orthorhombic ScNbCo₂Bi₂ (Pmn2₁) / DFT-r2SCAN / cell volume per atom: 19.0 Å³ per atom